gaseous IrCl(PF3)⁻ (doublet, anion of: chloro(trifluorophosphine)iridium) was studied in ωB97X-D3(BJ), where its net Hirshfeld charge on the Ir atom equals -0.27 e, its net Hirshfeld charge on the Cl atom equals -0.43 e, its Hirshfeld partial charge on PF₃ equals -0.30 e, its Hirshfeld atomic spin population of iridium equals 1.02, its Hirshfeld atomic spin population of chlorine equals 0.01 and its Hirshfeld spin population on the trifluorophosphine ligand equals -0.03.
gaseous IrF3⁺ (doublet, cation of: iridium trifluoride) was studied in ωB97X-D3(BJ) (remark: a ground state's spin is unsure), where its net Hirshfeld charge on the Ir atom equals 1.09 e, its Hirshfeld charge per F atom equals -0.03 e, its Hirshfeld atomic spin population of iridium equals 0.97 and its unpaired spin population on each fluorine from Hirshfeld analysis equals 0.01.
gaseous Ir(hfac)(CO)2⁻ (doublet, anion of: dicarbonyl(hexafluoroacetylacetonato)iridium) was studied in ωB97X-D3(BJ), where its net Hirshfeld charge on the Ir atom equals 0.13 e, its Hirshfeld charge on the hexafluoroacetylacetonato ligand equals -0.97 e, its Hirshfeld charge q(CO) of each carbonyl ligand equals -0.08 e, its Hirshfeld atomic spin population of iridium equals 0.01, its Hirshfeld spin population on the hexafluoroacetylacetonato ligand equals 0.98 and its Hirshfeld spin population ρ_s of each carbonyl equals 0.01.
Within ωB97X-D3(BJ), gaseous Ir(NMe2)2⁺ (triplet, cation of: bis(dimethylamido)iridium) (remark: a ground state's spin is unsure) is found to have a net Hirshfeld charge on the Ir atom of 0.47 e, a Hirshfeld charge on each NMe2 ligand of 0.26 e, a Hirshfeld atomic spin population of iridium of 1.38 and a Hirshfeld (stockholder) spin population of each dimethylamido moiety of 0.31.
Within ωB97X-D3(BJ), gaseous Ir(Me-amd)(cod) (name: (1,5-cyclooctadiene)(N,N'-dimethylacetamidinato)iridium) is found to have a net Hirshfeld charge on the Ir atom of 0.19 e, a Hirshfeld charge on the N,N'-dimethylacetamidinato ligand of -0.06 e and a Hirshfeld charge on the 1,5-cyclooctadiene ligand of -0.13 e.
Within ωB97X-D3(BJ), gaseous Ir(EtCp)(CO)2⁺ (doublet, cation of: dicarbonyl(ethylcyclopentadienyl)iridium) is found to have a net Hirshfeld charge on the Ir atom of 0.21 e, a net Hirshfeld charge on the ethylcyclopentadienyl (EtCp) ligand of 0.50 e, a Hirshfeld charge q(CO) of each carbonyl ligand of 0.14 e, a Hirshfeld atomic spin population of iridium of 0.50, a Hirshfeld spin population on the ethylcyclopentadienyl ligand of 0.32 and a Hirshfeld spin population ρ_s of each carbonyl of 0.09.
Within ωB97X-D3(BJ), gaseous Ir(hfac) (name: (hexafluoroacetylacetonato)iridium) is found to have a net Hirshfeld charge on the Ir atom of 0.16 e and a Hirshfeld charge on the hexafluoroacetylacetonato ligand of -0.16 e.
Within ωB97X-D3(BJ), gaseous IrH(CO)4 (name: tetracarbonylhydridoiridium) is found to have a net Hirshfeld charge on the Ir atom of 0.01 e, a net Hirshfeld charge on the H atom of -0.03 e, a minimum Hirshfeld charge on a single CO ligand of -0.01 e and a highest Hirshfeld charge on any carbonyl ligand of 0.05 e.
Within ωB97X-D3(BJ), gaseous IrCp(cod)⁻ (doublet, anion of: (1,5-cyclooctadiene)(cyclopentadienyl)iridium) (remark: the ion is at best metastable) is found to have a net Hirshfeld charge on the Ir atom of 0.17 e, a q_Hirshfeld(Cp) of -0.54 e, a Hirshfeld charge on the 1,5-cyclooctadiene ligand of -0.64 e, a Hirshfeld atomic spin population of iridium of 0.58, a Cp spin population (Hirshfeld) of 0.25 and a Hirshfeld spin population on the 1,5-cyclooctadiene ligand of 0.17.
Within ωB97X-D3(BJ), gaseous Ir(MeCp)(C4H6)⁻ (doublet, rearranged, anion of: (butadiene)(methylcyclopentadienyl)iridium) (remark: the ion is at best metastable) is found to have a net Hirshfeld charge on the Ir atom of 0.02 e and a Hirshfeld atomic spin population of iridium of 0.72.
gaseous IrH2Cl (name: chlorodihydridoiridium) was studied in ωB97X-D3(BJ), where its net Hirshfeld charge on the Ir atom equals 0.19 e, its Hirshfeld charge per H atom equals -0.01 e and its net Hirshfeld charge on the Cl atom equals -0.17 e.
Within ωB97X-D3(BJ), gaseous IrO2F2⁻ (singlet, anion of: difluorodioxoiridium) is found to have a net Hirshfeld charge on the Ir atom of 0.39 e, a Hirshfeld charge per O atom of -0.32 e and a Hirshfeld charge per F atom of -0.37 e.
Within ωB97X-D3(BJ), gaseous IrS2 (name: iridium disulfide) is found to have a net Hirshfeld charge on the Ir atom of 0.12 e, a Hirshfeld charge per S atom of -0.06 e, a Hirshfeld atomic spin population of iridium of 0.60, a least positive Hirshfeld spin population of any sulfur atom of -0.24 and a maximum Hirshfeld spin population on a single S atom of 0.64.
gaseous IrH(CO)2 (name: dicarbonylhydridoiridium) was studied in ωB97X-D3(BJ), where its net Hirshfeld charge on the Ir atom equals 0.00 e, its net Hirshfeld charge on the H atom equals 0.00 e and its Hirshfeld charge q(CO) of each carbonyl ligand equals 0.00 e.
gaseous Ir(C4H6)⁻ (singlet, anion of: (butadiene)iridium) was studied in ωB97X-D3(BJ), where its net Hirshfeld charge on the Ir atom equals -0.35 e and its Hirshfeld charge on the butadiene ligand equals -0.65 e.
gaseous IrOI⁻ (doublet, anion of: iodooxoiridium) was studied in ωB97X-D3(BJ) (remark: a ground state's spin is unsure), where its net Hirshfeld charge on the Ir atom equals -0.24 e, its net Hirshfeld charge on the O atom equals -0.38 e, its net Hirshfeld charge on the I atom equals -0.38 e, its Hirshfeld atomic spin population of iridium equals 0.63, its Hirshfeld atomic spin population of oxygen equals 0.33 and its Hirshfeld atomic spin population of iodine equals 0.04.